DFT results

rev-vdW-DF2 with HSE06 band edges run on monoclinic As2Se3 (P21/c), Mo on As's site, on the 4e site with 3 Se neighbours at a mean 2.43 Å, with the pure elements as reservoirs (remark: a lower state may be missing; not checked against measurements) finished: E_form (EF at midgap) = 1.35 eV, energetically most favorable charge state, Fermi level halfway between VBM and CBM = 0.00 e
HSE06 on r2SCAN geometries run on non-crystalline InGaZnO4, Ga atom (bonded to 4 O; 3.95 Å from the defect) at an O vacancy holding two H (charge 0; as two H on metals; the missing O was bonded to 1 Ga and 2 Zn; nearest metals Zn at 1.5 Å, Zn at 2.7 Å, Zn at 2.8 Å, Zn at 3.5 Å and Ga at 3.5 Å) (remark: such values missed their lab check; a learned potential made the glass; the structure isn't a minimum in HSE06; includes a lasting rearrangement of the glass) finished: nuclear quadrupole coupling constant C_Q of ⁷¹Ga = -15.6 MHz
HSE06 run on CuAu-I ordered InGaAs2 (P-4m2), arsenic vacancy neighboring a gallium vacancy, an ordered alloy, in its lowest form at each charge (remark: a charge isn't stable at this strain; not checked against measurements) finished: (0/-2) charge transition level above the VBM at +1.5% hydrostatic volume change = 0.536 eV, defect level E(0/-2) − Ev, (001) biaxial strain of +2% = 0.651 eV
optB88-vdW//rev-vdW-DF2 run on reaction W(OH)Cl4* + H* → WCl4* + H2O* on the W(110) surface (remark: this method puts whole depositions too far uphill) finished: ΔE_rxn (species adsorbed separately) = 0.83 eV
r2SCAN-D4//ωB97X-D3(BJ) run on NiCl⁺ + Br + 2e⁻ channel in electron ionization of gaseous NiClBr (remark: not checked against measurements) finished: thermochemical threshold Eth(0 K) = 12.58 eV
rev-vdW-DF2//r2SCAN+rVV10 run on ZrCl4-adsorbed hydroxylated m-HfO2 (001) surface, 7.6 bridging OH groups/nm², coverage 0.95 per nm², intact (remark: not checked against measurements) finished: adsorption energy, defined as E(adsorbate/surface) − E(surface) − E(free adsorbate) = -2.39 eV
PBEsol on r2SCAN+rVV10 geometries run on a free-standing (101) film of 2 cation layers cut from tetragonal (P42/nmc) Hf0.5Zr0.5O2, indexed on a 3.6 × 3.6 × 5.2 Å cell, Hf and Zr in alternate planes, with 4 H2O taken up on each face per 45 Å² cell (remark: not checked against measurements) finished: relative energy ΔE taking the bulk m-phase (P21/c) and isolated H2O at 0 K as zero = -151.1 meV per cation, E(parent bulk) − E(monoclinic P21/c bulk) = 106.6 meV per cation
scalar-relativistic LDA run on Ag–In pair (neutral atoms, isolated), lowest electronic state found, head-on collision, by centre-of-mass energy (remark: not checked against measurements) finished: minimum interatomic separation R_min in a collision at 1 eV = 1.960 Å, minimum interatomic separation R_min in a collision at 3 eV = 1.873 Å, minimum interatomic separation R_min in a collision at 10 eV = 1.699 Å, minimum interatomic separation R_min in a collision at 30 eV = 1.487 Å, minimum interatomic separation R_min in a collision at 100 eV = 1.220 Å, minimum interatomic separation R_min in a collision at 300 eV = 0.964 Å